{"compound": "rutile TiO2, clean (110) surface", "system": "ordered monolayer of the amine C6H7N (R-NH2 → RNH2*, R = phenyl), Γ = 5.23 molecules nm⁻², 2/cell", "method": "r2SCAN+rVV10 on rev-vdW-DF2 geometries", "remark": "this kind of calculation missed its lab check; sensitive to the slab's thickness; such changes were mostly too negative; not every molecule is bonded to the surface", "change in work function after coating, taken as the vacuum-level step with band bending neglected [eV]": -0.64}
{"compound": "bare tetragonal SrTiO3(001), TiO2-ended", "system": "ordered monolayer of the amine C6H7N (R-NH2 → RNH2*, R = phenyl), Γ = 2.2 molecules nm⁻², 2/cell", "method": "optB88-vdW on rev-vdW-DF2 geometries", "remark": "this kind of calculation missed its lab check; such changes were mostly too negative", "change in work function after coating, taken as the vacuum-level step with band bending neglected [eV]": -1.28}
{"compound": "bare Co(0001) surface", "system": "ordered monolayer of the phosphonic acid C10H6F17O3P (R-PO(OH)2 → RPO3* + H2, R = 1H,1H,2H,2H-perfluorodecyl), Γ = 2.72 molecules nm⁻², 1/cell", "method": "optB88-vdW on rev-vdW-DF2 geometries", "remark": "this kind of calculation missed its lab check; such changes were mostly too negative; noisy by about 0.05 eV", "WF shift vs. uncoated substrate [eV]": 0.74}
{"compound": "4H-SiC(0001) with one OH on every top-layer Si atom", "system": "ordered monolayer of the silanetriol C7H10O3Si (O-H* + R-Si(OH)3 → O-Si(OH)2R* + H2O, R = benzyl), Γ = 4.88 molecules nm⁻², 2/cell", "method": "r2SCAN+rVV10 on rev-vdW-DF2 geometries", "remark": "this kind of calculation missed its lab check; on the hexagonally stacked one of this polytype's two terraces; such changes were mostly too negative; the silanes aren't cross-linked; the uncoated slab has two close forms, which differ in work function", "change in work function after coating, taken as the vacuum-level step with band bending neglected [eV]": 0.14}
{"compound": "bare Ta(110) surface", "system": "ordered monolayer of the phosphonic acid C4H11O3P (R-PO(OH)2 → RPO3* + H2, R = butyl), Γ = 4.35 molecules nm⁻², 1/cell", "method": "r2SCAN+rVV10 on rev-vdW-DF2 geometries", "remark": "this kind of calculation missed its lab check; such changes were mostly too negative", "WF shift vs. uncoated substrate [eV]": -2.36}
{"compound": "bare wurtzite ZnO(10-10)", "system": "ordered monolayer of the carboxylic acid C13H23F3O2 (R-COOH → RCOO* + H*, R = 12,12,12-trifluorododecyl, H* on a surface anion), 3.98 molecules per nm², 2 per cell", "method": "optB88-vdW on rev-vdW-DF2 geometries", "remark": "this kind of calculation missed its lab check; such changes were mostly too negative", "change in work function after coating, taken as the vacuum-level step with band bending neglected [eV]": 0.64}
{"compound": "bare rutile SnO2(110)", "system": "ordered monolayer of the alcohol C4H10O (R-OH → RO* + H*, R = butyl, H* on a surface anion), 2.33 molecules per nm², 1 per cell", "method": "rev-vdW-DF2", "remark": "this kind of calculation missed its lab check; sensitive to the slab's thickness; such changes were mostly too negative", "change in work function after coating, taken as the vacuum-level step with band bending neglected [eV]": -1.25}
{"compound": "bare Al(111) surface", "system": "ordered monolayer of the phosphonic acid C7H9O3P (R-PO(OH)2 → RPO3H* + ½ H2, R = benzyl), Γ = 4.84 molecules nm⁻², 2/cell", "method": "BEEF-vdW on rev-vdW-DF2 geometries", "remark": "this kind of calculation missed its lab check; such changes were mostly too negative; a thicker slab binds a little more weakly", "WF shift vs. uncoated substrate [eV]": -1.62}
{"compound": "bare AlN(10-10)", "system": "ordered monolayer of the alcohol C12H26O (R-OH → RO* + H*, R = dodecyl, H* on a surface anion), 3.24 molecules per nm², 1 per cell", "method": "BEEF-vdW on rev-vdW-DF2 geometries", "remark": "this kind of calculation missed its lab check; such changes were mostly too negative", "change in work function after coating, taken as the vacuum-level step with band bending neglected [eV]": 0.09}
{"compound": "bare RuAl(110)", "system": "ordered monolayer of the carboxylic acid C7HF5O2 (R-COOH → RCOO* + ½ H2, R = pentafluorophenyl), 3.19 molecules per nm², 2 per cell", "method": "BEEF-vdW on rev-vdW-DF2 geometries", "remark": "this kind of calculation missed its lab check; r2SCAN+rVV10's magnetism here may be an artefact; such changes were mostly too negative", "WF shift vs. uncoated substrate [eV]": 0.39}
{"compound": "hydroxylated α-Al2O3(1-102) with 4.1 μ1-OH and 4.1 bridging OH per nm²", "system": "ordered monolayer of the silanetriol C10H7F17O3Si (O-H* + R-Si(OH)3 → O-Si(OH)2R* + H2O, R = 1H,1H,2H,2H-perfluorodecyl), Γ = 2.74 molecules nm⁻², 2/cell", "method": "optB88-vdW on rev-vdW-DF2 geometries", "remark": "this kind of calculation missed its lab check; such changes were mostly too negative; the silanes aren't cross-linked", "change in work function after coating, taken as the vacuum-level step with band bending neglected [eV]": 0.93}
{"compound": "pristine (0001) surface of hexagonal La2O3", "system": "ordered monolayer of the phosphonic acid C8H19O3P (R-PO(OH)2 → RPO3H* + H*, R = octyl, H* on a surface anion), Γ = 3.74 molecules nm⁻², 2/cell", "method": "BEEF-vdW on rev-vdW-DF2 geometries", "remark": "this kind of calculation missed its lab check; such changes were mostly too negative; protons moved, so the layer isn't quite the equation's product; includes a rearrangement of the surface", "change in work function after coating, taken as the vacuum-level step with band bending neglected [eV]": -0.68}
{"compound": "Si(111), with one OH on each top Si atom", "system": "ordered monolayer of the aminosilane C8H21NSi (O-H* + R-SiMe2(NMe2) → O-SiMe2R* + HNMe2, R = butyl), Γ = 2.61 molecules nm⁻², 1/cell", "method": "BEEF-vdW on rev-vdW-DF2 geometries", "remark": "this kind of calculation missed its lab check; such changes were mostly too negative", "change in work function after coating, taken as the vacuum-level step with band bending neglected [eV]": -0.20}
{"compound": "bare Re(0001) surface", "system": "ordered monolayer of the thiol C18H38S (R-SH → RS* + ½ H2, R = octadecyl), Γ = 3.81 molecules nm⁻², 1/cell", "method": "rev-vdW-DF2", "remark": "this kind of calculation missed its lab check; such changes were mostly too negative", "WF shift vs. uncoated substrate [eV]": -1.90}
{"compound": "bare Rh(111) surface", "system": "ordered monolayer of the phosphonic acid C6H7O3P (R-PO(OH)2 → RPO3* + H2, R = phenyl), Γ = 4.6 molecules nm⁻², 2/cell", "method": "r2SCAN+rVV10 on rev-vdW-DF2 geometries", "remark": "this kind of calculation missed its lab check; such changes were mostly too negative", "WF shift vs. uncoated substrate [eV]": -1.14}
{"compound": "bare Ni(111)", "system": "ordered monolayer of the alkyne C10H18 (R-C≡CH → RCC* + ½ H2, R = octyl), 3.85 molecules per nm², 1 per cell", "method": "rev-vdW-DF2", "remark": "this kind of calculation missed its lab check; such changes were mostly too negative", "WF shift vs. uncoated substrate [eV]": -1.42}
{"compound": "bare Ag(111)", "system": "ordered monolayer of the phosphonic acid C12H24F3O3P (R-PO(OH)2 → RPO3H* + ½ H2, R = 12,12,12-trifluorododecyl), 3.47 molecules per nm², 1 per cell", "method": "r2SCAN+rVV10 on rev-vdW-DF2 geometries", "remark": "this kind of calculation missed its lab check; such changes were mostly too negative", "WF shift vs. uncoated substrate [eV]": 0.72}
{"compound": "uncoated GaN(10-10) substrate", "system": "ordered monolayer of the amine C12H27N (R-NH2 → RNH2*, R = dodecyl), Γ = 2.43 molecules nm⁻², 2/cell", "method": "optB88-vdW on rev-vdW-DF2 geometries", "remark": "this kind of calculation missed its lab check; such changes were mostly too negative; protons moved, so the layer isn't quite the equation's product", "change in work function after coating, taken as the vacuum-level step with band bending neglected [eV]": -0.88}
{"compound": "bare RuO2(110)", "system": "ordered monolayer of the sulfonic acid C6H6O3S (R-SO3H → RSO3* + H*, R = phenyl, H* on a surface anion), 2.55 molecules per nm², 1 per cell", "method": "rev-vdW-DF2", "remark": "this kind of calculation missed its lab check; r2SCAN+rVV10's magnetism here may be an artefact; such changes were mostly too negative; without spin, though the layer may be magnetic", "WF shift vs. uncoated substrate [eV]": -0.64}
{"compound": "uncoated ZrN(100) substrate", "system": "ordered monolayer of the amine C6H7N (R-NH2 → RNH2*, R = phenyl), Γ = 3.82 molecules nm⁻², 2/cell", "method": "optB88-vdW on rev-vdW-DF2 geometries", "remark": "this kind of calculation missed its lab check; such changes were mostly too negative; noisy by about 0.05 eV", "WF shift vs. uncoated substrate [eV]": -0.45}
{"compound": "bare Cu(110)", "system": "ordered monolayer of the thiol C6H6S (R-SH → RS* + ½ H2, R = phenyl), 4.46 molecules per nm², 2 per cell", "method": "optB88-vdW on rev-vdW-DF2 geometries", "remark": "this kind of calculation missed its lab check; without the metal adatoms that real thiolates bind; such changes were mostly too negative; noisy by about 0.05 eV; a thicker slab binds a little more weakly", "WF shift vs. uncoated substrate [eV]": -0.65}
{"compound": "clean θ-TaN(0001) (Ta-terminated)", "system": "ordered monolayer of the amine C12H27N (R-NH2 → RNH2*, R = dodecyl), Γ = 5.38 molecules nm⁻², 2/cell", "method": "optB88-vdW on rev-vdW-DF2 geometries", "remark": "this kind of calculation missed its lab check; such changes were mostly too negative; noisy by about 0.05 eV", "WF shift vs. uncoated substrate [eV]": -3.12}
{"compound": "uncoated NiAl(110) substrate", "system": "ordered monolayer of the carboxylic acid C19H38O2 (R-COOH → RCOO* + ½ H2, R = octadecyl), Γ = 3.46 molecules nm⁻², 2/cell", "method": "optB88-vdW on rev-vdW-DF2 geometries", "remark": "this kind of calculation missed its lab check; such changes were mostly too negative; noisy by about 0.05 eV", "WF shift vs. uncoated substrate [eV]": -1.55}
{"compound": "bare Au(111) surface", "system": "ordered monolayer of the sulfonic acid C18H38O3S (R-SO3H → RSO3* + ½ H2, R = octadecyl), Γ = 3.92 molecules nm⁻², 2/cell", "method": "r2SCAN+rVV10 on rev-vdW-DF2 geometries", "remark": "this kind of calculation missed its lab check; such changes were mostly too negative; without the herringbone reconstruction", "WF shift vs. uncoated substrate [eV]": 0.04}